- ruthenium at the Σ13 (510) symmetric tilt boundary about the [001] axis in fcc copper, 1.02 solutes per nm² of boundary: r2SCAN (remark: this method missed its lab check) lowest segregation energy E_seg,min with respect to the most stable solute site in bulk Cu (negative if bound) -0.28 eV
- V2N (#162), vanadium-site osmium: PBEsol on r²SCAN geometries (remark: not checked against measurements) solution energy of Os relative to bulk Os and bulk V 2.46 eV
- Zn6 cluster adsorbed on clean ZrN(100), most stable structure located, not reacted with the substrate: RPBE (remark: the same calculation in r2SCAN+rVV10 missed its lab check; a larger cell may hold a lower, longer shape; the program warned about an electronic state; the flat form isn't level) E_detach (one atom to an isolated adatom) 0.46 eV
- silicon vacancy with 4 added hydrogen atoms near the interface of Si4O5N2 on silicon(001), Si side of interface 1, d = 1.0 Å: r2SCAN (remark: one site in one model; one charge is only metastable; the same calculation in HSE06 missed its lab check) +2/0 trap level above the silicon valence band edge -0.47 eV
- first intermediate (INT1) of the NH2O⁻-induced Si-Si bond cleavage in Si(SiH3)2F-SiH3 (silicon cluster model) in water, 3 further explicit waters, etchant at 1 mol/L, associative path; at this point: adduct: B3LYP-D4/C-PCM internuclear distance of the scissile Si–Si bond to the leaving group 2.333 angstrom, new Si–O bond length 1.732 angstrom, angle between the newly formed bond and the leaving-group bond 101 °
- bare W(110), surface W atom (bonded to 10 W, and to N of the adsorbate; 0.2 Å above the adsorbate-free surface's top heavy atom; one of 3 alike) beside intact adsorbed Ti(NMe2)4, coverage 0.88 per nm²: PBEsol ΔSCF on r²SCAN+rVV10 geometries (remark: its lab check passed, but had no case like this; at best metastable, as a reacted form is lower) W 4f7/2 binding energy (referenced to the Fermi level, calibrated to one measured line) 31.30 eV, W 4f7/2 CLS relative to the substrate component -0.09 eV
- zinc-blende SiGe, antimony–boron complex (Sb_Si–B_Si), an ordered alloy, charge 0, atom: B with 4 Ge at 2.12 to 2.14 Å, part of the defect: r²SCAN ΔSCF (remark: such values missed their lab check, which had only other elements; one k-point can split like atoms by about 0.3 eV) B 1s binding energy minus that of boron substituting for germanium in charge state -1 0.69 eV, B 1s BE shift due to initial-state effects, relative to the B-on-Ge defect at q = -1 0.90 eV, final-state screening term in ΔEB(B 1s) relative to B_Ge(q = -1) -0.21 eV
- hydroxylated monoclinic HfO2(-111), with 2.3 terminal OH and 2.3 bridging OH per nm², band of the O-H stretch of OH bonded to Hf (one mode per cell) at the reacting site before the step O-H* + Si(nPr)Cl3 → O-Si(nPr)Cl2* + HCl, 1.3 nm² cell: PBEsol (remark: not checked against measurements) infrared intensity I⊥ (per cell, field perpendicular to the surface plane) 10 km/mol